Compound	Space group	System	Theory	Remark	Result
Ga-doped m-Hf0.5Zr0.5O2 (P21/c), 6.25 cat% Ga, with 1.56% compensating O vacancies	-	clamped to the polar phase's (001) plane at -2% biaxial strain, in its own lowest orientation, one quasi-random Hf15Zr15Ga2O63 cell	DFT-LDA	not checked against measurements	shortest lattice parameter of the pseudocubic cell 4.886 Å; intermediate-length cell edge in the pseudocubic setting 5.082 Å; longest pseudocubic lattice constant 5.303 Å
amorphous InGaZnO4 (cooled at 3 K/ps)	-	Zn atom (bonded to 4 O; to 5 O without the defect; 2.54 Å from the defect) at interstitial H (charge -1; as a hydroxyl; nearest metals Ga at 2.3 Å, Zn at 2.5 Å, Zn at 2.6 Å, In at 3.0 Å and Zn at 3.1 Å)	r²SCAN	such values missed their lab check; a learned potential made the glass; it may ionize in a larger cell; metals trap two of the electrons, and in HSE06 such forms are almost never as stable as charge +1	⁶⁷Zn NMR quadrupolar coupling parameter C_Q -35.3 MHz; EFG asymmetry parameter η 0.28
isolated Kr⁰–W⁰ atom pair	-	lowest electronic state found, relative to the separate atoms	scalar-relativistic PBE0	not checked against measurements; lacks spin-orbit coupling, which matters here	potential energy of interaction with the atoms 1.1 Å apart 144.2 eV; potential energy of interaction with the atoms 1.2 Å apart 94.91 eV; potential energy of interaction with the atoms 1.3 Å apart 63.69 eV; potential energy of interaction with the atoms 1.4 Å apart 42.82 eV; potential energy of interaction with the atoms 1.5 Å apart 28.70 eV; potential energy of interaction with the atoms 1.6 Å apart 19.27 eV
gaseous TeO(OH)2⁺	-	doublet, cation of: dihydroxooxotellurium	ωB97X-D3(BJ)	-	min. Hirshfeld spin pop. per OH ligand 0.01; highest Hirshfeld spin population ρ_spin on a single OH ligand 0.03
Ta4N3	I4/mmm	Mo_Ta, an ordered alloy, the lowest of the inequivalent sites, rich limits set by the pure elements or spontaneous vacancies, ignoring other compounds	r²SCAN	not checked against measurements	solution energy of Mo under Ta-rich conditions, relative to bulk Mo 0.77 eV; solution energy of Mo under N-rich conditions, relative to bulk Mo 0.49 eV
amorphous HfO2 bearing 6.7 OH groups per square nanometer	-	surface O atom (bonded to Hf, and to C of the adsorbate; accepting an H bond from O; 1.7 Å below the adsorbate-free surface's top heavy atom) beside intact adsorbed CF3COOH, coverage 0.84 per nm²	PBEsol ΔSCF on r²SCAN+rVV10 geometries	its lab check passed, but had no case like this; one small patch, and a learned potential made the glass; at best metastable, as a reacted form is lower; a bond of the surface opens	O 1s binding energy (referenced to the vacuum level of the adsorbate-free surface, calibrated to one measured line) 536.18 eV; O 1s chemical shift referenced to the substrate's own O 1s line 1.66 eV
one Nb atom on free-standing monolayer 1T-PtSe2 with one Se vacancy in the upper face	-	-	rev-vdW-DF2 on r²SCAN+rVV10 geometries	the same calculation in r2SCAN+rVV10 missed its lab check	energy at the penetration transition state, referenced to the free atom -3.62 eV
amorphous SiO2 surface bearing 4.1 OH groups per nm²	-	reaction O-H* + Ti(NMe2)4 → O-Ti(NMe2)3* + HNMe2 (Ti(NMe2)4 = tetrakis(dimethylamido)titanium) at a full inhibitor layer of acetic acid (bound by AcOH + OH* → C2H3O2* + H2O; 3.4 per nm²), 1.45 nm² cell, gas at 10 Pa	transition-state theory on ωB97M-V//r²SCAN+rVV10	not checked against measurements; from a constrained structure, not a true saddle; one patch of a glass that a learned potential made; the slab has a lower form; with estimated vibrations	log10 of the net turnover frequency in s⁻¹ at 150 °C, neglecting competing reactions -8.0; log10 of the net turnover frequency in s⁻¹ at 250 °C, neglecting competing reactions -7.5; log10 of the net turnover frequency in s⁻¹ at 350 °C, neglecting competing reactions -7.1